Calculated properties

Task: estimate the GGA-PBE result for Zr2VCN2 (P-3m1) (on the lattice of Ti2VCN2) (remark: doubtful).
Answer: mean distance to the nearest neighbour 2.093 Å and mean distance from the Zr site to its 6 nearest neighbours 2.170 Å

Q: What does GGA-PBE give for Y3InGa3AlN8 (Pm) (+3% uniaxial deformation along [001], cell otherwise fixed)?
A: The mean distance to the nearest neighbour is 2.051 Å, the shortest distance from In to its first shell of neighbours is 2.153 Å and the longest distance from In to its first shell of neighbours is 2.228 Å.

Task: estimate the GGA-PBE result for Hf5Si3 (P63/mcm) (on the lattice of Nb5Si3).
Answer: mean distance to the nearest neighbour 2.615 Å and mean distance from the Hf site to its first shell of neighbours 2.952 Å

Task: estimate the r²SCAN result for Sr2HfFeO6 (strontium hafnium iron oxide) (Fm-3m) (biaxially strained by +1.6% in the (001) plane, cell otherwise fixed).
Answer: mean distance to the nearest neighbour 2.106 Å, shortest distance from Fe to its first shell of neighbours 1.882 Å and longest distance from Fe to its first shell of neighbours 1.946 Å

Q: What does GGA-PBEsol give for LaRu2Ge2 (lanthanum ruthenium germanide) (I4/mmm) (biaxially strained by +2% in the (110) plane, cell otherwise fixed)?
A: The mean distance to the nearest neighbour is 2.623 Å, the shortest distance from La to its first shell of neighbours is 3.332 Å and the longest distance from La to its first shell of neighbours is 3.717 Å.

Task: estimate the GGA-PBE result for Na2Pt (P63/mmc) (+1.5% biaxial strain in the (10-10) plane, other dimensions held).
Answer: mean distance to the nearest neighbour 2.950 Å, shortest distance from Pt to its first shell of neighbours 2.868 Å and longest distance from Pt to its first shell of neighbours 3.289 Å

Q: What does GGA-PBEsol give for a sheet of TiSSe (on the lattice of ZrSSe)?
A: The mean distance to the nearest neighbour is 2.502 Å, the height between the outermost atoms is 2.942 Å and the mean distance from the Ti site to its 6 nearest neighbours is 2.527 Å.

Task: estimate the GGA-PBE result for cementite (Fe3C) (+2% uniaxial deformation along [001], cell otherwise fixed).
Answer: mean distance to the nearest neighbour 2.000 Å, shortest distance from C to its first shell of neighbours 1.982 Å and longest distance from C to its first shell of neighbours 2.020 Å

Task: estimate the GGA-PBEsol result for intermetallic PdNi6Al (P4/mmm) (biaxially strained by +1.6% in the (001) plane, cell otherwise fixed).
Answer: mean distance to the nearest neighbour 2.512 Å, shortest distance from Pd to its first shell of neighbours 2.559 Å and longest distance from Pd to its first shell of neighbours 2.563 Å

In the lab, NbN (P63/mmc) shows a = 2.967, c = 5.547 Å (δ', anti-NiAs type).
Task: estimate the GGA-PBE result for anti-NiAs-type NbN (remark: doubtful).
Answer: mean distance to the nearest neighbour 2.209 Å and lattice constant c 5.553 Å

Q: What does r²SCAN give for TaNb2N3 (Pmn21) (+1.6% biaxial strain in the (001) plane, other dimensions held)?
A: The mean distance to the nearest neighbour is 2.241 Å, the shortest distance from Nb to its first shell of neighbours is 2.241 Å and the longest distance from Nb to its first shell of neighbours is 2.265 Å.

Q: What does GGA-PBE give for SrRuO3 (I4/mcm) (+2.4% biaxial strain in the (001) plane, other dimensions held)?
A: The mean distance to the nearest neighbour is 2.141 Å, the shortest distance from Sr to its first shell of neighbours is 2.614 Å and the longest distance from Sr to its first shell of neighbours is 3.090 Å.